{"formula": "a-InGaZnO₄", "case": "O atom (bonded to 1 In, 1 Ga and 1 Zn; 2.74 Å from the defect) at an O vacancy (charge 0; the missing O was bonded to 2 In and 1 Zn; nearest metals In at 1.8 Å, In at 1.8 Å, Zn at 2.9 Å, Zn at 3.4 Å and Ga at 3.6 Å)", "xc": "HSE06 on r2SCAN geometries", "remark": "such values missed their lab check; a learned potential made the glass", "¹⁷O quadrupole coupling constant (C_Q) [MHz]": -3.66}
{"formula": "reaction Ru(chd)(CO)3* → Ru(chd)(CO)2* + CO* on Ru/Si-terminated CsCl-type RuSi(110)", "case": "chd: 1,3-cyclohexadiene", "xc": "RPBE//rev-vdW-DF2", "remark": "DFT didn't follow the whole path; the saddle is mainly another motion than the bond's breaking", "transition-state energy referenced to the vapor-phase reactant [eV]": 0.89}
{"formula": "Ga substituting for In, with extra H, close to the interface of amorphous Al₂O₃ with bixbyite-type In₂O₃(001)", "case": "at a depth of 3.7 Å from interface 1 in bixbyite In₂O₃", "xc": "HSE06", "remark": "one site in one model; not checked against measurements", "binding energy (positive if bound) relative to interstitial H 7.3 Å into the bixbyite In2O3 (Fermi level at the VBM of bixbyite In2O3) [eV]": 0.06, "binding energy (positive if bound) relative to interstitial H 7.3 Å into the bixbyite In2O3 (Fermi level at mid-gap of bixbyite In2O3) [eV]": 0.06, "binding energy (positive if bound) relative to interstitial H 7.3 Å into the bixbyite In2O3 (Fermi level at the CBM of bixbyite In2O3) [eV]": 0.06}
{"formula": "aqueous half-reaction [MoF2(OH)2(H2O)2] + H⁺ + e⁻ ⇌ [MoF2(OH)(H2O)3]", "xc": "ωB97M-V/C-PCM//B3LYP-D4 with no outer waters", "remark": "the same calculation in ωB97M-V/SMD missed its lab check", "standard electrode potential vs SHE [V]": -0.25}
{"formula": "O_i defect in amorphous In-Zn oxide, cation ratio In:Zn = 1:3", "case": "at a site where it rests at charge 0 as a peroxide ion, with O bonded to Zn at 1.98 Å, In at 2.18 Å, and O bonded to Zn at 1.94 Å, Zn at 2.08 Å, In at 2.27 Å", "xc": "DD-PBE0", "remark": "a learned potential made the glass; not checked against measurements, and a related check on crystals missed; a single hole may be bound too weakly; one site in one model; includes a lasting rearrangement of the glass", "acceptor level (-/0) below E_c [eV]": 0.59, "acceptor level (-/0) above E_v [eV]": 2.19}
{"formula": "WO3", "sg": "P21/c", "case": "Gd on W's site", "xc": "r2SCAN", "remark": "this charge state isn't settled", "nearest-neighbour Gd–O distance, charge state -1 [Å]": 2.14, "off-center displacement of Gd (charge state -1) [Å]": 0.21, "nearest-neighbour Gd–O distance, charge state -3 [Å]": 2.15, "off-center displacement of Gd (charge state -3) [Å]": 0.08}
{"formula": "polar orthorhombic (Pca21) HfO2 with Ce on 12.5% of the cation sites, with the dopants filling adjacent cation planes in turn, normal to the polar phase's b axis", "case": "stress-free, Hf28Ce4O64 cell, uniform polarization reversal with the polar and spacer layers swapping roles", "xc": "r2SCAN+rVV10", "remark": "another path to the same state is lower", "saddle-point volume per cation site [Å³]": 36.11, "computed band-gap energy (at the transition state) [eV]": 2.41}
{"formula": "the gas-phase reaction Al(C2H5)2(EtCp) → Al(cyclo[C(CH2CH2)CHCHCHCH])(C2H5) + C2H6", "xc": "transition-state theory on CCSD(T)//PBE0-D3(BJ) with Lindemann falloff", "remark": "the same calculation in ωB97M-V missed its lab check on main-group rates", "log10 of the rate coefficient in s⁻¹ at 300 °C with N₂ as bath gas at 100 Pa": -6.5}
{"formula": "gaseous Ni(EtCp)", "case": "name: (ethylcyclopentadienyl)nickel", "xc": "ωB97X-D3(BJ)", "Ni partial atomic charge (Hirshfeld) [e]": 0.22, "Hirshfeld charge of the ethylcyclopentadienyl group [e]": -0.22, "Hirshfeld spin population on the Ni atom": 0.90, "Hirshfeld spin population on the ethylcyclopentadienyl ligand": 0.10}
{"formula": "oxygen vacancy near the a-HfO₂/a-InGaZnO₄ interface", "case": "0.7 Å into the amorphous HfO2 from interface 2, total charge 0, reaction: the O vacancy + H2 → 2 H on its cations", "xc": "r2SCAN", "remark": "one path at one site in one model; a lower spin state wasn't relaxed; not checked against measurements", "E_a,rev [eV]": 0.97}
{"formula": "bare Cu(111)", "case": "RuO4 adsorbed on a full inhibitor layer of ethanethiol (bound by EtSH → C2H5S* + ½ H2; 6.1 per nm²), less one molecule per cell,, 1.48 nm² cell", "xc": "transition-state theory on optB88-vdW//r2SCAN+rVV10", "remark": "not checked against measurements; the inhibitors move aside, over an unknown barrier; with estimated vibrations", "activation energy for molecular desorption from the Arrhenius equation at 250 °C [eV]": 2.47, "log10 k_des (k_des in s⁻¹) for desorption of the intact molecule at 150 °C": -12.4, "log10 k_des (k_des in s⁻¹) for desorption of the intact molecule at 250 °C": -6.7, "log10 k_des (k_des in s⁻¹) for desorption of the intact molecule at 350 °C": -2.9}
{"formula": "GaN (wurtzite), Lu content 8.33% of cation sites", "case": "(0001) film, +3% biaxial strain, one Ga₄₄Lu₄N₄₈ SQS", "xc": "PBEsol", "remark": "the same calculation in r2SCAN+rVV10 missed its lab check", "ε_∞,⊥": 6.30, "out-of-plane optical dielectric constant (parallel to c)": 6.34}
{"formula": "V_O defect in amorphous In-Ga-Zn oxide, In/Ga/Zn = 1/3/6", "case": "N = 154 atoms, sample 7", "xc": "HSE06", "remark": "a learned potential made the glass; not checked against measurements; the RPA puts such levels lower in energy", "defect level +2/0 below E_C (positive = below the CBM), with each charge state at its minimum-energy site [eV]": 0.19}
{"formula": "CoSi2", "sg": "Fm-3m", "case": "interstitial P", "xc": "RPBE + defect scattering theory", "remark": "not checked against measurements; a host atom left its site as it relaxed", "Δρ_0/c in the dilute limit [μΩ cm per at.%]": 13.9}
{"formula": "a-Si₃N₄ with an areal density of 4.3 per nm² for NH₂ and 4.3 per nm² for NH", "case": "inhibitor layer of isopropanol (bound by iPrOH → C3H7O* + H*, opening a bond of the surface), 1.16 nm² surface unit cell", "xc": "optB88-vdW//r2SCAN+rVV10", "remark": "r2SCAN+rVV10 missed its lab check on layers' densities and losses; one patch of a glass that a learned potential made; sensitive to the site; the slab has a lower form; this layer may not form", "mean reaction energy of the molecules added between 0 and 0.9 per nm² [eV]": -1.87}
{"formula": "dissociative ionization of gas-phase MoSF by electron impact to give MoF⁺ + S + 2e⁻", "xc": "CCSD(T)//ωB97X-D3(BJ)", "remark": "not checked against measurements; some of this molecule's thresholds have a large triples correction", "thermodynamic energy threshold E_thr at 0 K [eV]": 12.68}
{"formula": "transition state of the gas-phase reaction Hf(CH3)2Cp2 + Si(OH)2(OSiH3)2 → Hf(OSi(OH)(OSiH3)2)(CH3)2Cp + CpH", "case": "singlet path; second reactant: a molecular model of a geminal silanol; surface modeled: silica", "xc": "ωB97X-D3(BJ)", "length of the Hf-C bond being cleaved [Å]": 2.62, "Mayer bond index of the breaking Hf···C bond": 0.70, "length of the H-O bond being cleaved [Å]": 1.25, "Mayer bond index of the breaking H···O bond": 0.34, "forming Hf–O bond length [Å]": 2.13, "Hf–O Mayer bond order (forming bond)": 0.52}
{"formula": "surface reaction between MoO₂Br₂* and AlH₂* giving AlH₂Br* and MoO₂Br* on molybdenum (110)", "xc": "harmonic transition-state theory on rev-vdW-DF2", "remark": "this method missed its lab check on barriers; only an estimate, as no saddle converged", "base-10 logarithm of the per-site forward rate constant in s⁻¹ at 200 °C and unit coverages": 4.1, "base-10 logarithm of the per-site forward rate constant in s⁻¹ at 300 °C and unit coverages": 5.6, "base-10 logarithm of the per-site forward rate constant in s⁻¹ at 400 °C and unit coverages": 6.6, "log10 of the reverse rate constant in s⁻¹ at 300 °C, per site at unit coverages": 7.7}
{"formula": "bare Ru(0001) surface", "case": "reaction RuCp2 → C10H9Ru* + H* (by C-H scission; RuCp2 = bis(cyclopentadienyl)ruthenium), 1.01 nm² surface unit cell", "xc": "r2SCAN+rVV10", "d_TS(C–H) of the bond cleaved in the reaction [Å]": 1.55, "minimum possible magnitude of the transition state's imaginary frequency [1/cm]": 815, "zero-point correction to the TS energy referenced to the separated reactants [eV]": -0.27}
{"formula": "amorphous oxide with a metal composition of In:Ga:Zn = 1:1:2", "case": "12 O atoms (those within 4 Å of the defect) at an O vacancy (charge 0; the missing O was bonded to 1 In, 1 Ga and 2 Zn; nearest metals Zn at 1.8 Å, Ga at 2.1 Å, In at 2.5 Å, Zn at 2.6 Å and Zn at 2.9 Å)", "xc": "r2SCAN", "remark": "not checked against measurements; a learned potential made the glass", "average initial-state O 1s BE shift vs. the same atoms in the defect-free cell [eV]": 0.03}
{"formula": "gas-phase reaction PCl3 → PCl2 + Cl", "xc": "a collision-limit estimate on r2SCAN-D4//PBE0-D3(BJ)", "remark": "not checked against measurements", "log10 of an upper bound on the high-pressure rate constant in s⁻¹ at 200 °C": -17.7, "log10 of an upper bound on the high-pressure rate constant in s⁻¹ at 300 °C": -11.6, "log10 of an upper bound on the high-pressure rate constant in s⁻¹ at 400 °C": -7.4}
{"formula": "beta-Ga2O3", "sg": "C2/m", "case": "Fe on Ga's site, charge 0, spin 5/2, on the Ga site with 6 O at a mean 2.00 Å, about Cs symmetry, nucleus: O with 2 Ga at 1.83 Å and 1 Fe at 1.96 Å, 1.96 Å from the atom with the most spin", "xc": "HSE06", "net p-electron spin within the atom's projector augmented-wave sphere [electrons]": 0.082}
{"formula": "ZrB2", "sg": "P6/mmm", "case": "dissolved Al, rich limits set by the pure elements or spontaneous vacancies, ignoring other compounds", "xc": "r2SCAN", "remark": "this method missed its lab check; may not be converged with the cell's size; this route is in doubt", "equilibrium activation energy Q for diffusion via Zr vacancies in the Zr-rich limit, measured from its lowest-energy site [eV]": 11.93, "equilibrium activation energy for diffusion by the Zr vacancy mechanism, relative to its most stable site (B-rich limit) [eV]": 6.88}
{"formula": "the gas-phase dissociative electron attachment e⁻ + TiCpH3 → TiH3 + Cp⁻", "xc": "CCSD(T)//ωB97X-D3(BJ)", "remark": "not checked against measurements; some of this molecule's thresholds have a large triples correction", "thermodynamic energy threshold E_thr at 0 K [eV]": 2.46}
{"formula": "(118)[11̄0] symmetric tilt grain boundary in MoSi₂ with the C11b structure", "xc": "r2SCAN", "r_max of interstitial sites (site centre to nearest nucleus) [Å]": 2.03}
{"formula": "cyclo[C(CCH)CCHCHCH]* + * → cyclo[C(CC)CCHCHCH]* + H* on IrAl(110) (Al/Ir-terminated)", "xc": "rev-vdW-DF2", "remark": "not checked against measurements", "reaction energy with each species adsorbed separately [eV]": 0.35}
{"formula": "gas-phase reaction Ru(dmbd)(CO)3 → Ru(CO)3 + dmbd", "case": "dmbd: 2,3-dimethylbutadiene", "xc": "PBE0-D3(BJ)", "minimum Ru-C distance to the leaving ligand in the reactant [Å]": 2.183, "largest Ru-C separation between the centre and the leaving ligand in the reactant [Å]": 2.199, "sum of Wiberg-Mayer bond orders to the leaving ligand": 1.48, "Σq_Bader over the atoms of the leaving ligand, reactant state [e]": -0.27, "electronic dissociation energy to frozen fragments [kJ/mol]": 547}
{"formula": "single gas-phase pair of neutral Ar and Co atoms", "case": "lowest potential curve found, separated-atom asymptote set to zero", "xc": "scalar-relativistic Hartree-Fock", "remark": "not checked against measurements", "pair interaction energy at an interatomic distance of 0.2 Å [eV]": 9224.4, "pair interaction energy at an interatomic distance of 0.25 Å [eV]": 5760.5, "pair interaction energy at an interatomic distance of 0.3 Å [eV]": 3748.6, "pair interaction energy at an interatomic distance of 0.35 Å [eV]": 2510.5, "pair interaction energy at an interatomic distance of 0.4 Å [eV]": 1744.8, "pair interaction energy at an interatomic distance of 0.45 Å [eV]": 1259.4}
{"formula": "V_O defect in the TiN(001)–a-Ta₂O₅–TiN(001) sandwich", "case": "2.1 Å from the terminating plane of the electrode at interface 1, local bonding 2 Ta + 1 Ti, density per area 8.6×10¹³ cm⁻²", "xc": "HSE06", "remark": "one site in one model", "number of electrons the electrode gains from the defect, from Bader analysis": 0.18}
{"formula": "amorphous oxide with a metal composition of In:Ga:Zn = 1:3:2", "case": "O atom (bonded to 1 In and 2 Zn at 1.92 to 2.05 Å), non-defective cell, melt-quench realization 7", "xc": "LAK on r2SCAN geometries", "remark": "such values missed their lab check; a learned potential made the glass", "¹⁷O quadrupole coupling constant (C_Q) [MHz]": -3.23}
{"formula": "Pca2_1 Hf₀.₅Zr₀.₅O₂ (010) slab in vacuum (6 cation layers)", "case": "P_s along c, interleaved Hf and Zr atomic layers, double-sided H₂O adsorption, 2 per side per 27 Å² cell", "xc": "r2SCAN+rVV10", "remark": "not checked against measurements", "relative energy (references: bulk monoclinic P21/c and free H₂O, 0 K) [meV per cation]": 12.5, "relative energy of the parent bulk polymorph, referenced to bulk monoclinic P21/c [meV per cation]": 38.7}
{"formula": "Pca2₁ HfO₂ with Ca on 6.25% and Mo on 6.25% of the cation sites", "case": "σ = 0, Hf₂₈Ca₂Mo₂O₆₄ SQS (one configuration), homogeneous P reversal through Pbcm, O anions traversing the metal planes", "xc": "HSE06 on r2SCAN+rVV10 geometries", "computed band-gap energy (at the transition state) [eV]": 3.10}